Calculated properties

With r2SCAN + harmonic transition-state theory, we obtain for O_i migration in TiAl3 (titanium trialuminide) [No. 139] (highest-D direction, nearly independent of orientation) (remark: not checked against measurements) a log10 of the diffusion coefficient in m²/s at 100 °C of -11.0, a log10 of the diffusion coefficient in m²/s at 400 °C of -9.2, a log10 of the diffusion coefficient in m²/s at 800 °C of -8.2, an effective activation energy of diffusivity, −kB d(ln D)/d(1/T), at 400 °C of 0.37 eV and a log10 of the diffusion pre-exponential factor D0 (m²/s) at 400 °C of -6.4.

With r2SCAN + harmonic transition-state theory, we obtain for O_i migration in Ti (titanium) [No. 194] (highest-D direction, nearly independent of orientation) (remark: this method missed its lab check on diffusivities) a log10 of the diffusion coefficient in m²/s at 100 °C of -36.4, a log10 of the diffusion coefficient in m²/s at 400 °C of -22.9, a log10 of the diffusion coefficient in m²/s at 800 °C of -16.6, an effective activation energy of diffusivity, −kB d(ln D)/d(1/T), at 400 °C of 2.25 eV and a log10 of the diffusion pre-exponential factor D0 (m²/s) at 400 °C of -6.1.

Calculations on P_i migration in Ir (iridium) [No. 225] with r2SCAN + harmonic transition-state theory (remark: not checked against measurements; the small cell strains the interstitial, raising its energy; the small cell strains the saddle, raising its energy; most of the impurity would be trapped at vacancies, so a measured diffusivity would be lower) yield a log10 of the diffusion coefficient in m²/s at 100 °C of -36.9, a log10 of the diffusion coefficient in m²/s at 400 °C of -23.2, a log10 of the diffusion coefficient in m²/s at 800 °C of -16.8, an effective activation energy of diffusivity, −kB d(ln D)/d(1/T), at 400 °C of 2.28 eV and a log10 of the diffusion pre-exponential factor D0 (m²/s) at 400 °C of -6.1.

Calculations on B_i migration in RhSi (rhodium monosilicide) [No. 62] (in the direction of most rapid transport, [100]) with PBEsol + harmonic transition-state theory on rescaled r2SCAN geometries and vibrations (remark: not checked against measurements) yield a log10 of the diffusion coefficient in m²/s at 100 °C of -20.6, a log10 of the diffusion coefficient in m²/s at 400 °C of -14.2, a log10 of the diffusion coefficient in m²/s at 800 °C of -11.3, an effective activation energy of diffusivity, −kB d(ln D)/d(1/T), at 400 °C of 1.06 eV and a log10 of the diffusion pre-exponential factor D0 (m²/s) at 400 °C of -6.3.

With PBEsol + harmonic transition-state theory on rescaled r2SCAN geometries and vibrations, we obtain for P_i migration in NiAl (nickel monoaluminide) [No. 221] (remark: not checked against measurements; most of the impurity would be trapped at vacancies, so a measured diffusivity would be lower) a log10 of the diffusion coefficient in m²/s at 100 °C of -9.9, a log10 of the diffusion coefficient in m²/s at 400 °C of -8.7, a log10 of the diffusion coefficient in m²/s at 800 °C of -8.3, an effective activation energy of diffusivity, −kB d(ln D)/d(1/T), at 400 °C of 0.18 eV and a log10 of the diffusion pre-exponential factor D0 (m²/s) at 400 °C of -7.4.